Calculated properties

monoclinic HfO$_{2}$ [P2$_{1}$/c, no. 14], $\mathrm{Sn_{Hf}}$-$\mathrm{W_{Hf}}$ pair, charge -2, spin 1, about C1 symmetry, nucleus: O with 3 Hf at 2.15 to 2.21 Å and 1 W at 2.16 Å, 2.16 Å from the atom with the most spin; DD-PBE0 on HSE06 geometries; isotropic ¹⁷O hyperfine coupling a -0.94 MHz; axial ¹⁷O hyperfine coupling b (A∥ = a + 2b) -2.01 MHz; quadrupole coupling eQVzz/h of ¹⁷O -1.58 MHz; net spin on the atom (in its Voronoi cell) 0.062 electrons
alpha-Al$_{2}$O$_{3}$ [R-3c, no. 167], $\mathrm{C_{O}}$-$\mathrm{Si_{Al}}$ pair, charge 0, spin 1/2, about C1 symmetry, nucleus: O with 3 Al at 1.88 to 1.98 Å and 1 Si at 1.92 Å, 2.66 Å from the atom with the most spin; r²SCAN on HSE06 geometries (remark: in a test radical the isotropic part was over 25% off the all-electron value); isotropic ¹⁷O hyperfine coupling a -11.8 MHz; axial ¹⁷O hyperfine coupling b (A∥ = a + 2b) -4.35 MHz